{"compound": "interstitial N at the L1_2 Al3Sc Σ5 (210)[001] symmetric tilt grain boundary", "system": "solute coverage of 0.89 nm⁻²", "method": "PBEsol + Landauer transport", "remark": "the same calculation in r2SCAN missed its lab check on pure metals' clean boundaries; may not be converged", "solute-induced increase in specific grain boundary resistance [fΩ m²]": 0.050, "specific resistance (resistance × area) [fΩ m²]": 1.53, "1 − T̄ (T̄ = mean electron transmission probability) [%]": 46.9, "Landauer–Büttiker conductance per unit area [×10¹⁵ S/m²]": 0.3070}